First-principles data

* MgZr2N3 (space group C2/c), wavelength: 555, thickness: 200: DFT (PBEsol) a* value -6, CIE 1976 colour parameter b* -20, CIELAB chroma 21, solar-weighted absorptance of a planar surface 52 %, daylight transmittance at a film thickness of 200 nm 8 %, spectral bandwidth of optical hyperbolicity 0.26 eV
* BaSr2Hf6N9 (space group P-31m), wavelength: 633, thickness: 10: DFT (PBEsol) a* value -6, CIE 1976 colour parameter b* -21, CIELAB chroma 22, solar-weighted absorptance of a planar surface 51 %, daylight transmittance at a film thickness of 10 nm 81 %, spectral bandwidth of optical hyperbolicity 0.00 eV
* Ba4Ni3H12 (space group Im-3m), wavelength: 555, thickness: 200: DFT (PBEsol) a* value -8, CIE 1976 colour parameter b* -5, CIELAB chroma 9, solar-weighted absorptance of a planar surface 59 %, daylight transmittance at a film thickness of 200 nm 2 %, spectral bandwidth of optical hyperbolicity 0.00 eV
* Sr2GeMoO6 (space group P4/mmm), wavelength: 633, thickness: 10: r2SCAN+rVV10 a* value 27, CIE 1976 colour parameter b* 39, CIELAB chroma 48, solar-weighted absorptance of a planar surface 63 %, daylight transmittance at a film thickness of 10 nm 86 %, mean absorption cross section per unit volume of a small sphere in water at wavelengths from 400 to 700 nm 15.0 μm² per μm³
* AlTi4Si2N8 (space group R3m), wavelength: 555, thickness: 200: DFT (PBEsol) a* value -2, CIE 1976 colour parameter b* -10, CIELAB chroma 10, solar-weighted absorptance of a planar surface 51 %, daylight transmittance at a film thickness of 200 nm 4 %, spectral bandwidth of optical hyperbolicity 0.54 eV
* ScTiN2 (space group R-3m), wavelength: 633, thickness: 10: r2SCAN meta-GGA a* value 5, CIE 1976 colour parameter b* 1, CIELAB chroma 5, solar-weighted absorptance of a planar surface 46 %, daylight transmittance at a film thickness of 10 nm 70 %, spectral bandwidth of optical hyperbolicity 0.00 eV
* MgHf3N4 (space group Pm-3m), wavelength: 633, thickness: 10: r2SCAN meta-GGA a* value -13, CIE 1976 colour parameter b* 39, CIELAB chroma 41, solar-weighted absorptance of a planar surface 31 %, daylight transmittance at a film thickness of 10 nm 69 %, spectral bandwidth of optical hyperbolicity 0.00 eV
* Sr3FeVReO9 (space group P4mm), wavelength: 555, thickness: 200: r2SCAN meta-GGA a* value 17, CIE 1976 colour parameter b* -5, CIELAB chroma 18, solar-weighted absorptance of a planar surface 68 %, daylight transmittance at a film thickness of 200 nm 8 %, spectral bandwidth of optical hyperbolicity 0.28 eV
* KLi2Ba3Cu2Po2Te6 (space group Cmm2), wavelength: 633, thickness: 10: r2SCAN meta-GGA a* value 18, CIE 1976 colour parameter b* -9, CIELAB chroma 20, solar-weighted absorptance of a planar surface 52 %, daylight transmittance at a film thickness of 10 nm 82 %, spectral bandwidth of optical hyperbolicity 1.62 eV
* Cs6GaO3 (space group Immm), wavelength: 555, thickness: 200: r2SCAN meta-GGA a* value 11, CIE 1976 colour parameter b* 7, CIELAB chroma 13, solar-weighted absorptance of a planar surface 67 %, daylight transmittance at a film thickness of 200 nm 33 %, spectral bandwidth of optical hyperbolicity 0.00 eV
* Sc23VO32 (space group P4/mmm), wavelength: 633, thickness: 10: r2SCAN meta-GGA a* value 44, CIE 1976 colour parameter b* 34, CIELAB chroma 55, solar-weighted absorptance of a planar surface 54 %, daylight transmittance at a film thickness of 10 nm 87 %, spectral bandwidth of optical hyperbolicity 0.00 eV
* Li2Ca6Sc4O11 (space group R3m), wavelength: 555, thickness: 200: r2SCAN meta-GGA a* value 18, CIE 1976 colour parameter b* 3, CIELAB chroma 18, solar-weighted absorptance of a planar surface 79 %, daylight transmittance at a film thickness of 200 nm 14 %, spectral bandwidth of optical hyperbolicity 0.21 eV
* CaNbO3 (space group Pnma), wavelength: 633, thickness: 10: r2SCAN meta-GGA a* value 53, CIE 1976 colour parameter b* 27, CIELAB chroma 59, solar-weighted absorptance of a planar surface 48 %, daylight transmittance at a film thickness of 10 nm 96 %, spectral bandwidth of optical hyperbolicity 0.00 eV
* Cu5S2Cl3 (space group C2), wavelength: 555, thickness: 200: DFT (PBEsol) a* value -9, CIE 1976 colour parameter b* 8, CIELAB chroma 12, solar-weighted absorptance of a planar surface 68 %, daylight transmittance at a film thickness of 200 nm 11 %, spectral bandwidth of optical hyperbolicity 0.00 eV
* Cs3Ge (space group I-43m), wavelength: 555, thickness: 200: r2SCAN meta-GGA a* value 4, CIE 1976 colour parameter b* 0.0, CIELAB chroma 4, solar-weighted absorptance of a planar surface 75 %, daylight transmittance at a film thickness of 200 nm 5 %, spectral bandwidth of optical hyperbolicity 0.00 eV
* Mg3Zr4N7 (space group I4/mmm), wavelength: 1064, thickness: 10: DFT (PBEsol) a* value -2, CIE 1976 colour parameter b* -9, CIELAB chroma 9, solar-weighted absorptance of a planar surface 65 %, daylight transmittance at a film thickness of 10 nm 72 %, spectral bandwidth of optical hyperbolicity 0.44 eV